Simulation summary

When ordered Ga<sub>0.25</sub>Al<sub>0.75</sub>P<sub>0.5</sub>As<sub>0.5</sub> (#6) (uniaxial [001] strain of +0.8%) is calculated with GFN1-xTB (tight binding), the volume is 21.9 Å³/atom.
When Bi<sub>2</sub>IrCoO<sub>6</sub> (#99) is calculated with MACE-MPA-0 (machine-learned potential) (remark: doubtful: it relaxed to a cell whose proportions differ from the given one's by over 8%), the volume is 14.1 Å³/atom.
We ran DFT (PBEsol) on ordered Ba<sub>0.5</sub>Sr<sub>0.5</sub>HfO<sub>3</sub> (#123) (uniaxial [110] strain of -2.4%) and found that its hole mass (harmonic mean over directions) is 1.171 m_e, its energy relative to the unstrained cell is 3.588 meV/atom and its uniaxial stress, positive in tension is -5.668 GPa.
When AgCu<sub>2</sub>Al (#166) is calculated with EAM (force field) (remark: without LO-TO splitting), the highest zone-center phonon is 266 cm-1.